DFT results

Within DFT (PBEsol), gadolinium-doped ZrO₂ in the polar Pca2_1 phase, Gd on 12.5% of cation sites with compensating V_O on 3.12% of O sites (coherent with the (001) plane of the polar phase at -2% biaxial strain, in its own most stable orientation, one SQS supercell (Zr₂₈Gd₄O₆₂)) (remark: not checked against measurements) is found to have a pseudocubic lattice parameter, shortest axis of 4.997 Å, a middle pseudocubic lattice parameter of 5.173 Å and a longest pseudocubic lattice parameter of 5.318 Å.
Within r²SCAN+rVV10 on rev-vdW-DF2 geometries, an ordered monolayer of the thiol C12H26S (R-SH → RS* + ½ H2, R = dodecyl) on bare Ru(10-10) (3.49 molecules per nm², 2 per cell) (remark: not checked against measurements) is found to have a reaction energy per molecule relative to the uncoated surface and gas-phase molecules (negative = favorable) of -3.48 eV and a bare-substrate work function of 4.83 eV.
the reaction OH* → H* + O* on Al/Cu-terminated η2-CuAl(001) (axes b < c < a) was studied in harmonic transition-state theory on rev-vdW-DF2 (remark: this method missed its lab check on barriers), where its lg(k_fwd/s⁻¹) at 200 °C equals 4.5, its lg(k_fwd/s⁻¹) at 300 °C equals 5.9, its lg(k_fwd/s⁻¹) at 400 °C equals 7.0 and its log10 of the reverse rate coefficient in s⁻¹ per surface site at 300 °C, for unit coverages of the reacting species equals 4.6.
Within DFT (r2SCAN), a Ga atom (bonded to 4 O; 3.03 Å from the defect) at an O vacancy with one H 4.4 Å away (charge +1; as H on metal; the missing O was bonded to 2 Ga and 1 Zn; the metals nearest to the vacant site are Ga at 1.8 Å, Ga at 2.0 Å, Zn at 2.7 Å, Zn at 2.9 Å and Zn at 3.2 Å) in amorphous phase of InGaZnO₄ (3 K/ps quench) (remark: not checked against measurements; a learned potential made the glass; without the cell's charged background, about 0.2 eV higher per unit of positive charge; with the core hole its sign may differ) is found to have an initial-state Ga 1s core-level binding energy shift relative to the Ga average in the defect-free film of 0.38 eV and an initial-state chemical shift of the Ga 1s XPS binding energy from the same atom's defect-free value of 0.20 eV.
An O atom (neighbours In at 2.16 Å (which has 5 O), In at 2.21 Å (5 O), In at 2.32 Å (5 O), Zn at 2.48 Å (5 O); 1.65 Å from the defect) at an O vacancy (charge +2; the missing O was bonded to 3 In and 1 Zn; nearest metals In at 2.0 Å, Zn at 2.3 Å, In at 2.4 Å, In at 2.7 Å and In at 3.5 Å) in amorphous In-Zn oxide (In:Zn = 1:3) was studied in DFT (r2SCAN) (remark: not checked against measurements; a learned potential made the glass; includes a lasting rearrangement of the glass; without the cell's charged background, about 0.2 eV higher per unit of positive charge; with the core hole its sign may differ), where its initial-state O 1s core-level binding energy shift relative to the O average in the defect-free film equals 0.18 eV and its initial-state chemical shift of the O 1s XPS binding energy from the same atom's defect-free value equals 0.64 eV.
The band of the C-H stretch of CH bonded to two C and Ru (4 modes per cell) at the reacting site after the step N-H* + Ru(EtCp)(dmpd) → N-Ru(EtCp)* + Hdmpd (dmpd = 2,4-dimethylpentadienyl) on β-Si3N4(0001) with 6.0 NH2 and 6.0 NH per nm² (1.5 nm² cell) was studied in r²SCAN+rVV10 (remark: the product may have lower forms), where its average length of the bonds undergoing the stretching vibration equals 1.082 Å and its Cartesian spring constant between the bonded atoms along the internuclear axis equals 33.3 eV/Å².
Within optB88-vdW//rev-vdW-DF2, AlCl₃* → AlCl₂* + Cl* on Al₃Sc(111) (Al/Sc-terminated) with 2.5 nm⁻² of preadsorbed acetylacetonate (2.03 nm² cell, acac: acetylacetonate) (remark: the same calculation in rev-vdW-DF2 missed its lab check on clean surfaces' barriers; the barrier may be too high, as the path starts above the reactants' lowest state) is found to have a transition-state energy relative to the gas-phase reactant of -1.42 eV.
polar orthorhombic (Pca21) HfO2 with Ti on 6.25% of the cation sites ((111) film at -2% biaxial strain, one quasi-random Hf30Ti2O64 cell, uniform polarization reversal with oxygen crossing the cation planes, through Pbcm) was studied in r²SCAN+rVV10, where its mean anion shift relative to the cation sublattice equals 0.652 Å and its anion effective charge Z_eff averaged over its displacement equals -2.03 e.
An In atom (bonded to 5 O at 2.06 to 2.17 Å) in amorphous multicomponent oxide with In, Ga and Zn cations in a mole ratio of 3:2:1 (quenched, defect-free, sample ID 3) was studied in r²SCAN with semicore states (remark: such values missed their lab check, which had only other elements; a learned potential made the glass), where its C_Q (e²qQ/h) of ¹¹⁵In equals 175 MHz.
a Si DB backed by three Si atoms near the Si(001)/Al₂O₃ interface (0.9 Å into the Si from interface 1, the upper (001) face of Si against Al2O3, total charge 0, reaction: Si• + HF → Si-F + H) was studied in LC-ωPBE (remark: one path at one site in one model; not checked against measurements), where its asymptotic reaction energy (separated reactants to separated products) equals 0.48 eV.
layered hexagonal (held flat) AlN with Y on 33.3% of the cation sites (clamped to the wurtzite phase's (0001) plane at 0% biaxial strain, one quasi-random Al32Y16N48 cell) was studied in DFT (PBEsol) (remark: not checked against measurements), where its total energy difference with respect to the wurtzite-phase film equals 296.8 meV per formula unit.
Within ωB97M-V/SMD//B3LYP-D4, the second transition state in the aqueous oxidation of the Si-Si bond of SiF2-Si on an edge of a ten-atom cage cut from silicon and capped with H, as on a (100) face (a cluster model of silicon) by H2O2 with F⁻ (3 further explicit waters, etchant at 1 mol/L, its parts already together, multistep oxidation; at this point: 2 Si-O bonds form, Si-Si breaks, O-O breaks and 3 H transfers) is found to have a Si-Si Wiberg bond order (bond to the leaving group) of 0.61, an IAO-derived charge of the silicon center of 1.42 e, an IAO partial charge of the leaving silicon atom of -0.06 e and a Wiberg index for the partially formed Si-O bond of 0.41.
Within PBEsol on HSE06 geometries, Cd on Ga's site next to Mg on Ga's site in wurtzite GaN (P63mc) (charge -1, spin 1/2, about Cs symmetry, nucleus: N with 3 Ga at 1.91 to 1.92 Å and 1 Mg at 2.05 Å, 3.11 Å from the atom with the most spin) is found to have a ¹⁴N isotropic hyperfine coupling constant of 3.87 MHz, a nitrogen-14 anisotropic hyperfine parameter (A∥ − a)/2 of 3.57 MHz, a ¹⁴N NQCC of -1.41 MHz and a site spin magnetisation (Voronoi-cell integration) of 0.071 electrons.
An O atom (bonded to 4 In at 2.19 Å) in amorphous In₂O₃ (quenched, defect-free, sample ID 7) was studied in LAK on r²SCAN geometries (remark: such values missed their lab check; a learned potential made the glass), where its ¹⁷O quadrupolar coupling constant C_Q equals 2.08 MHz.
Within DD-PBE0 on HSE06 geometries, a nearest-neighbor Cᵢ–B_{C} pair in cubic C (No. 227) (charge 0, spin 1/2, about Cs symmetry, nucleus: C with 4 C at 1.44 to 1.58 Å, 2.2 Å from the atom with the most spin, mean of 2 alike) is found to have an isotropic HFCC for ¹³C of 70.1 MHz, a ¹³C anisotropic hyperfine parameter b (A∥ = a + 2b) of 6.22 MHz and a site spin magnetisation (Voronoi-cell integration) of 0.046 electrons.
Within DFT (r2SCAN), a Si dangling bond (backed by two Si and one Ge, a model of the Pb1 centre) near the interface of SiO2 on Si0.75Ge0.25(001) strained to Si (1.0 Å into the Si0.75Ge0.25 from interface 1, total charge 0, reaction: Si-F + H2O → Si-OH + HF) (remark: one path at one site in one model; not checked against measurements) is found to have a reactant-state energy measured from the neutral passivated site and a gas-phase H₂O molecule at infinite separation of -0.20 eV and a ΔE of the final state (reference: passivated site alone at q = 0 and free H₂O) of 0.19 eV.